{"formula": "CaMg14Hf", "sg": "P-6m2", "case": "Li substituting for Mg (next to 2 Ca and 10 Mg), 1 in 28", "xc": "DFT-r2SCAN", "substitution energy [eV]": 0.00}
{"formula": "Ca2Ni4AlSi3", "sg": "C222", "case": "antimony substituting for silicon (SbSi) (4-fold site), 1 out of 9", "xc": "PET-OMAD-S (machine-learned potential)", "substitution energy [eV]": 0.34}
{"formula": "Y3ScO", "sg": "R-3m", "case": "nitrogen substituting for oxygen (NO), 1 out of 7", "xc": "r²SCAN+rVV10", "remark": "doubtful: it includes the strain energy of another functional's geometry", "substitution energy [eV]": 2.73}
{"formula": "In2Ga5Sb7", "sg": "P1", "case": "S substituting for Sb (site 5 of 7), 1 in 14", "xc": "PET-MAD-S 1.6 (machine-learned potential)", "substitution energy [eV]": 0.00}
{"formula": "TiPdSi", "sg": "Pnma", "case": "gallium substituting for silicon (GaSi), 1 out of 16", "xc": "TM", "remark": "doubtful: it includes the strain energy of another functional's geometry", "substitution energy [eV]": 0.91}
{"formula": "Zr3O", "sg": "P6322", "case": "Se substituting for O, 1 in 6", "xc": "DFT-r2SCAN", "substitution energy [eV]": 4.36}
{"formula": "Pt3Al", "sg": "I4/mcm", "case": "Cr substituting for Al, 1 in 8", "xc": "PET-OMat-S (machine-learned potential)", "substitution energy [eV]": 2.06}
{"formula": "Y4AsSe3", "sg": "Cmmm", "case": "Te substituting for Se (site 1 of 2), 1 in 12", "xc": "PET-MAD-S 1.6 (machine-learned potential)", "substitution energy [eV]": 1.06}
{"formula": "V3Ag2SbS6", "sg": "P31m", "case": "phosphorus substituting for sulfur (P_S) (3-fold site), 1 out of 18", "xc": "DFT-PBEsol", "substitution energy [eV]": 1.29}
{"formula": "CuSbS", "sg": "Pnma", "case": "bismuth substituting for antimony (BiSb), 1 out of 8", "xc": "AM05", "remark": "doubtful: it includes the strain energy of another functional's geometry", "substitution energy [eV]": 0.14}
{"formula": "Hf4S4SeTe3", "sg": "P3m1", "case": "oxygen substituting for sulfur (OS) (site 2 of 4), 1 out of 12", "xc": "DFT-r2SCAN", "remark": "doubtful: it includes the strain energy of another functional's geometry", "substitution energy [eV]": -2.01}
{"formula": "zinc-blende InAs", "case": "carbon substituting for arsenic (CAs), 1 out of 16", "xc": "MACE-MPA-0 (machine-learned potential)", "substitution energy [eV]": 2.69}
{"formula": "RuIrNi2Al4", "sg": "R-3m", "case": "In substituting for Ir, 1 in 4", "xc": "DFT-r2SCAN", "substitution energy [eV]": 3.72}
{"formula": "fergusonite LuNbO4", "case": "scandium substituting for lutetium (ScLu), 1 out of 4", "xc": "MACE-MPA-0 (machine-learned potential)", "substitution energy [eV]": 1.03}
{"formula": "chalcopyrite ZnGeAs2", "sg": "I-42d", "case": "Ta substituting for Ge, 1 in 8", "xc": "DFT-r2SCAN", "substitution energy [eV]": 1.06}
{"formula": "ZrTa2Pt2Se10", "sg": "P3m1", "case": "Sb substituting for Pt (site 2 of 2), 1 in 6", "xc": "rVV10", "substitution energy [eV]": 0.90}
{"formula": "HfRhPtAl", "sg": "I-4m2", "case": "tantalum substituting for hafnium (TaHf), 1 out of 8", "xc": "r²SCAN-L", "substitution energy [eV]": 1.32}
{"formula": "Sc12ZrIn3", "sg": "P4/mmm", "case": "zinc substituting for indium (ZnIn) (site 2 of 2), 1 out of 6", "xc": "DFT-HSE06", "substitution energy [eV]": 0.93}
{"formula": "Ga2TeS", "case": "Zn substituting for Ga (next to 1 Ga and 3 Te) in a sheet, 1 in 18", "xc": "MACE-MPA-0 (machine-learned potential)", "substitution energy [eV]": 0.47}
{"formula": "Sr4SiGe3", "sg": "Pmm2", "case": "arsenic substituting for germanium (AsGe) (site 3 of 3), 1 out of 12", "xc": "PET-OMat-S (machine-learned potential)", "substitution energy [eV]": -0.39}
{"formula": "MgCu8In3", "sg": "P3m1", "case": "lead substituting for indium (PbIn) (next to 12 Cu, 3 In and 1 Mg), 1 out of 9", "xc": "r²SCAN+SOC", "remark": "doubtful: it includes the strain energy of another functional's geometry", "substitution energy [eV]": 0.86}
{"formula": "V4O3F5", "sg": "Imm2", "case": "zirconium substituting for vanadium (Zr_V) (next to 3 F and 3 O), 1 out of 12", "xc": "DFT-r2SCAN", "substitution energy [eV]": -1.86}
{"formula": "Cd4Zn2S3Te3", "sg": "P3m1", "case": "gallium substituting for cadmium (GaCd) (site 2 of 4), 1 out of 12", "xc": "DFT-r2SCAN", "substitution energy [eV]": 1.23}
{"formula": "Ruddlesden-Popper Ba2SnO4", "sg": "I4/mmm", "case": "gold substituting for tin (AuSn), 1 out of 5", "xc": "MACE-MPA-0+D3(BJ) (machine-learned potential)", "substitution energy [eV]": 6.25}